Simulation summary

| formula | space group | functional | result |
|---|---|---|---|
| C₁₅H₁₉NO₂S | P1̄, triclinic | r2SCAN+rVV10 | nearest-neighbour bond length d(C–H) 1.08 Å; smallest carbon–carbon separation d_min 1.39 Å; nearest-neighbour bond length d(C–N) 1.45 Å; nearest-neighbour bond length d(O–S) 1.45 Å |
| KPd₂Se₃ | R3̄m, rhombohedral | r2SCAN+rVV10 | energy offset between the first and second valence bands 0.00 eV |
| LaMnB₄ | Pbam, orthorhombic | DFT-r2SCAN | logarithmic derivative of the magnetic moment with respect to volume 1.68; bulk modulus −V(∂P/∂V) 155 GPa |
| LaYPSe | R3m, rhombohedral | r2SCAN+rVV10 | intensity reflection coefficient at 450 nm 29 %; intensity reflection coefficient at 550 nm 20 %; intensity reflection coefficient at 633 nm 11 %; intensity reflection coefficient at 650 nm 9 % |
| Ba5Mg2Zn | Pbam | DFT-r2SCAN | N(E_F) 0.96 per eV per atom |
| V₃O₅F | P1̄, triclinic | r2SCAN+U | N_v at 300 K 1.5e+20 cm^-3; VB1–VB2 splitting in the spin channel of the VBM 0.22 eV; absolute VBM↑–VBM↓ separation 1.92 eV |
| K₄LiCu₃F₁₂ | Im3̄m, cubic | r2SCAN shifted to the HSE06 gap | refractive index n (λ → ∞) 2.58; clamped-ion dielectric permittivity ε(∞) 6.65; direct absorption edge (α = 1 μm⁻¹) 1.14 eV; calculated absorption onset relative to the band gap 0.00 eV; direct absorption edge (α = 10 μm⁻¹) 1.17 eV; maximum theoretical PV efficiency for a 0.5-micrometer-thick absorber (direct absorption only) 33.3 % |
| ScCo₂Sn₂ | Pmmn, orthorhombic | DFT-r2SCAN | scandium 3d occupation number per atom 2.0; occupied Sc 3d band center relative to the Fermi level -1.99 eV; cobalt 3d occupation number per atom 8.0; occupied Co 3d band center relative to the Fermi level -1.71 eV; tin 5s occupation number per atom 1.4; occupied Sn 5s band center relative to the Fermi level -7.86 eV |